Task: estimate the r2SCAN+rVV10//rev-vdW-DF2 result for the reaction Mo((CH3)3CN)(N(CH3)2)2* → Mo(N(CH3)2)2* + (CH3)3CN* on Si-terminated Mo3Si(110) (remark: the same calculation in rev-vdW-DF2 missed its lab check).
Answer: intrinsic activation energy of the surface step, from the adsorbed reactant 0.80 eV

Task: estimate the optB88-vdW//rev-vdW-DF2 result for the bond scission of adsorbed CH2OH that gives CHOH* and H* on platinum (111) (remark: the same calculation in rev-vdW-DF2 missed its lab check).
Answer: intrinsic activation energy of the surface step, from the adsorbed reactant 0.63 eV

Q: What does RPBE//rev-vdW-DF2 give for the reaction Ta(CH3NCH2)(N(CH3)2)* → Ta(N(CH3)2)* + CH3NCH2* on N-terminated ε-TaN(10-11)?
A: The intrinsic activation energy of the surface step, from the adsorbed reactant is 0.85 eV.

Q: What does RPBE//rev-vdW-DF2 give for the reaction Pt(MeCp)* → Pt(cyclo[C(CH2)CHCHCHCH])* + H* on Si-terminated PtSi(011) (axes b < a < c)?
A: The intrinsic activation energy of the surface step, from the adsorbed reactant is 0.64 eV.

Q: What does optB88-vdW//rev-vdW-DF2 give for the decomposition of chemisorbed or physisorbed CNH to surface-bound CN and H on Co/Si-terminated CoSi2(110) (remark: the same calculation in rev-vdW-DF2 missed its lab check)?
A: The intrinsic activation energy of the surface step, from the adsorbed reactant is 0.90 eV.

Q: What does r2SCAN+rVV10//rev-vdW-DF2 give for the reaction MoH2(cyclo[C(CH2CH2)CHCHCHCH])(EtCp)* → MoH2(EtCp)* + cyclo[C(CH2CH2)CHCHCHCH]* on Mo(110) (remark: the same calculation in rev-vdW-DF2 missed its lab check)?
A: The intrinsic activation energy of the surface step, from the adsorbed reactant is 0.30 eV.

Task: estimate the optB88-vdW//rev-vdW-DF2 result for the surface reaction cyclo[CH2CH2CH2CH2CH2CH2CH2CH](ads) → cyclo[CH2CH2CH2CH2CH2CH2CHCH](ads) + H(ads) on Ir(211) (remark: the same calculation in rev-vdW-DF2 missed its lab check).
Answer: intrinsic activation energy of the surface step, from the adsorbed reactant 0.38 eV

Q: What does r2SCAN+rVV10//rev-vdW-DF2 give for the reaction cyclo[C(CHCH2)CHCHCHCHCH]* → cyclo[C(CHCH)CHCHCHCHCH]* + H* on Ru(10-11) (remark: the same calculation in rev-vdW-DF2 missed its lab check)?
A: The intrinsic activation energy of the surface step, from the adsorbed reactant is 0.43 eV and the apparent activation energy relative to the gas-phase reactant is -4.15 eV.